First-principles data

According to DFT (PBEsol), the (20-21) surface of BaAl5 in P6/mmm has a surface energy per unit area of 0.9 J/m².

According to DFT (r2SCAN), an Y8Si11(011) slab in Imm2 has a surface energy per unit area of 1.1 J/m².

According to RPBE, a TlSn2Se3(010) slab in Immm has a surface energy per unit area of 0.0 J/m².

At the r2SCAN+rVV10 level, an Y2Cu2Zn(112) slab in Immm shows a surface energy per unit area of 1.4 J/m².

According to DFT (r2SCAN), a Pd2Te(111) slab in Pnma (remark: perhaps lowered by a distortion) has a surface energy per unit area of 0.4 J/m².

At the DFT (r2SCAN) level, the (10-1) surface of V32N3 in P2/m shows a surface energy per unit area of 2.8 J/m².

At the DFT (r2SCAN) level, a LaCu3Se3(11-21) slab in P-31m shows a surface energy per unit area of 0.3 J/m².

According to DFT (r2SCAN), the (101) surface of CaSnO3 in Pnma has a surface energy per unit area of 1.4 J/m².

At the r2SCAN+rVV10 level, a MgBe2Te3(100) slab in Cmc21 shows a surface energy per unit area of 0.4 J/m².

At the DFT (r2SCAN) level, the (10-1) surface of Ba8Cu8O19 in P1 shows a surface energy per unit area of 0.8 J/m².

According to DFT (r2SCAN), the (101) surface of ScCo2Ni2InSn2 in P-4m2 has a surface energy per unit area of 1.2 J/m².

According to DFT (r2SCAN), a Co3Ge2(0001) slab in R-3m has a surface energy per unit area of 1.4 J/m².

According to DFT (r2SCAN), the (101) surface of Lu12Sb3AsO28 in C2/m has a surface energy per unit area of 1.1 J/m².

According to r2SCAN+rVV10, the (20-1) surface of AgGa15Ge4Sb8Te4 in Cm has a surface energy per unit area of 0.7 J/m².

According to DFT (r2SCAN), the (0001) surface of Sc5Ru3 in P63/mcm has a surface energy per unit area of 1.4 J/m².

According to DFT (r2SCAN), a GdPt5Sb(10-11) slab in R-3 has a surface energy per unit area of 1.3 J/m².

According to r2SCAN+rVV10, an Ag2CdSnTe3S(11-1) slab in Cm has a surface energy per unit area of 0.4 J/m².

At the DFT (r2SCAN) level, a CsLuCdTe3(010) slab in Cmcm (remark: may be polar) shows a surface energy per unit area of 0.5 J/m².

According to DFT (r2SCAN), a CsScO2(111) slab in Fd-3m has a surface energy per unit area of 0.6 J/m².

According to DFT (r2SCAN), the (010) surface of Ag24VSb7S32 in Cm (remark: perhaps lowered by a distortion) has a surface energy per unit area of 0.4 J/m².

According to r2SCAN+D4, a Li2Te2O5(100) slab in P21/c has a surface energy per unit area of 0.2 J/m².

At the DFT (r2SCAN) level, a Cu2HgSiSe3S(001) slab in Cm shows a surface energy per unit area of 0.3 J/m².

According to r2SCAN+rVV10, a LiGa2AsSe2(116) slab in I-4m2 has a surface energy per unit area of 0.6 J/m².

According to DFT (r2SCAN), a SrMg2O3(103) slab in Immm has a surface energy per unit area of 1.3 J/m².

According to DFT (r2SCAN), a HfZn(310) slab in Pm-3m has a surface energy per unit area of 2.2 J/m².

At the r2SCAN+rVV10 level, the (101) surface of Ag2HgGeTe2S2 in C2 shows a surface energy per unit area of 0.4 J/m².

At the DFT (r2SCAN) level, a LiAlSe2(100) slab in Pna21 shows a surface energy per unit area of 0.5 J/m².

At the DFT (r2SCAN) level, a LiCu3(213) slab in I4/mmm shows a surface energy per unit area of 1.3 J/m².

At the DFT (r2SCAN) level, a ScAgSn(20-21) slab in P-62m shows a surface energy per unit area of 1.1 J/m².

According to r2SCAN+rVV10, the (101) surface of Th3RuTe2 in Cmcm (remark: perhaps lowered by a distortion) has a surface energy per unit area of 1.1 J/m².

According to DFT (r2SCAN), a Hf5Zr3N2(20-1) slab in C2/m has a surface energy per unit area of 1.9 J/m².

At the DFT (r2SCAN) level, a Na3Li(001) slab in Immm shows a surface energy per unit area of 0.3 J/m².